Relaxed structures from a DFT study of Al on Si's site next to vanadium (V, which isn't a vacancy) on Si's site in SiC (P63mc); 4H polytype, on the hexagonal site of Si and the quasi-cubic site of Si

They can include metastable forms, forms that only their symmetry keeps from distorting, and reference structures, such as a clean host or a free molecule. Many lattices were held, and may come from another functional. Learned potentials proposed many of the starting structures, and made any amorphous part.

A supercell with the defect (1 Al, 80 C, 78 Si and 1 V atoms, charge -1, net moment 1 μB), relaxed in HSE06:
160
Lattice="-6.1558 10.6622 0 7.6948 -2.6655 -10.0772 -12.3116 -5.3311 0" pbc="T T T"
Si -6.154 -5.329 -10.073
Si -6.145 0.008 -10.073
Si -3.089 0.01 -10.074
Si -4.617 2.659 -10.076
C -6.155 -5.332 -8.172
C -3.072 -5.328 -8.196
C -7.698 -2.666 -8.191
C -4.614 -2.661 -8.191
C -1.539 -2.663 -8.187
C 1.537 -2.664 -8.191
C 4.615 -2.673 -8.196
C -9.235 -0.005 -8.194
C -6.163 -0.004 -8.175
C -3.07 -0.001 -8.176
C 0 0.001 -8.188
C 3.072 0.002 -8.197
C -10.771 2.657 -8.198
C -7.693 2.666 -8.191
C -4.616 2.676 -8.177
C -1.538 2.666 -8.188
C 1.539 2.665 -8.189
C -6.154 5.335 -8.186
C -3.078 5.33 -8.19
C 0 5.329 -8.189
Si -4.6 -6.232 -7.567
Si -3.08 -3.553 -7.559
Si -0.002 -3.553 -7.558
Si -6.156 -3.541 -7.556
Si -7.698 -0.889 -7.553
Si -4.616 -0.883 -7.555
Si -1.54 -0.887 -7.553
Si 1.536 -0.888 -7.558
Si 4.6 -0.901 -7.565
Si -9.229 1.77 -7.563
Si -6.154 1.776 -7.558
Si -3.079 1.779 -7.557
Si -0.002 1.776 -7.559
Si 3.078 1.776 -7.558
Si -7.693 4.442 -7.559
Si -4.617 4.443 -7.554
Si -1.54 4.442 -7.558
Si 1.539 4.442 -7.559
Si -3.083 7.102 -7.561
Si 0 7.106 -7.556
C -7.774 -6.282 -5.701
C -9.236 -3.557 -5.662
C -3.08 -3.554 -5.663
C -6.157 -3.456 -5.676
C -10.774 -0.892 -5.662
C -7.703 -0.879 -5.66
C -4.607 -0.871 -5.659
C -1.541 -0.888 -5.657
C 1.525 -0.89 -5.662
C -12.313 1.769 -5.664
C -9.218 1.757 -5.679
C -6.153 1.777 -5.662
C -3.074 1.783 -5.66
C -0.002 1.776 -5.662
C -10.698 4.38 -5.7
C -7.685 4.442 -5.663
C -4.62 4.439 -5.659
C -1.54 4.441 -5.662
C -6.161 7.107 -5.663
C -3.098 7.083 -5.678
V -6.154 -5.336 -5.068
Si -7.704 -2.651 -5.031
Si -1.541 -2.666 -5.038
Si -4.608 -2.643 -5.033
Si -12.312 0 -5.036
Si -9.234 -0.001 -5.036
Si -6.157 0.003 -5.04
Si -3.073 0.01 -5.037
Si -0.005 0 -5.037
Si 3.071 -0.006 -5.036
Si -10.752 2.638 -5.03
Si -7.693 2.662 -5.041
Si -4.616 2.664 -5.039
Si -1.537 2.669 -5.038
Si 1.538 2.665 -5.038
Si -9.226 5.327 -5.037
Si -6.152 5.331 -5.039
Si -3.083 5.323 -5.037
Si -4.62 7.992 -5.041
Si -1.563 7.968 -5.031
C -13.927 2.62 -3.179
C -10.699 2.625 -3.179
C -7.678 2.666 -3.151
C -4.635 7.996 -3.151
C -9.237 -5.332 -3.148
C -10.774 -2.665 -3.147
C -7.708 -2.647 -3.143
C -4.603 -2.64 -3.145
C -12.312 0.002 -3.147
C -9.231 -0.008 -3.147
C -6.155 0.001 -3.149
C -3.071 0.01 -3.147
C -0.002 0.001 -3.147
C -4.613 2.661 -3.148
C -1.535 2.668 -3.148
C -9.231 5.331 -3.149
C -6.156 5.33 -3.15
C -3.086 5.314 -3.148
C -12.309 5.455 -3.149
C -7.7 7.997 -3.149
Si -10.77 -4.444 -2.52
Si -7.698 -4.423 -2.522
Si -12.31 -1.77 -2.519
Si -9.235 -1.769 -2.518
Si -6.156 -1.774 -2.521
Si -3.073 -1.765 -2.519
Si -13.862 0.895 -2.527
Si -10.762 0.9 -2.527
Si -7.695 0.89 -2.524
Si -4.616 0.888 -2.521
Si -1.535 0.895 -2.518
Si -15.39 3.54 -2.53
Si -9.233 3.542 -2.53
Si -3.077 3.55 -2.519
Al -12.312 3.555 -2.533
Si -6.15 3.553 -2.523
Si -10.766 6.241 -2.522
Si -7.696 6.218 -2.521
Si -4.617 6.218 -2.524
Si -6.16 8.883 -2.523
C -10.773 -4.441 -0.624
C -12.311 -1.775 -0.621
C -9.233 -1.771 -0.622
C -6.154 -1.775 -0.622
C -13.851 0.891 -0.623
C -10.771 0.894 -0.623
C -7.694 0.89 -0.624
C -4.616 0.889 -0.624
C -1.537 0.891 -0.621
C -15.389 3.554 -0.625
C -9.233 3.555 -0.626
C -6.155 3.555 -0.626
C -3.076 3.553 -0.621
C -13.854 6.227 -0.617
C -10.766 6.226 -0.619
C -7.692 6.22 -0.624
C -4.616 6.218 -0.626
C -9.23 8.887 -0.624
C -6.155 8.883 -0.627
C -12.311 3.561 -0.543
Si -10.77 -2.663 -0.005
Si -7.696 -2.665 -0.001
Si -15.387 0.003 -0.004
Si -12.311 0.007 -0.007
Si -9.238 0.005 -0.003
Si -6.158 0 -0.004
Si -3.077 -0.002 -0.004
Si 0.001 -0.004 -0.006
Si -7.699 2.667 -0.005
Si -4.619 2.666 -0.005
Si -15.387 5.33 -0.006
Si -9.235 5.329 -0.005
Si -6.155 5.331 -0.004
Si -10.771 7.995 -0.002
Si -7.694 7.995 -0.002
Si -4.613 7.995 -0.007
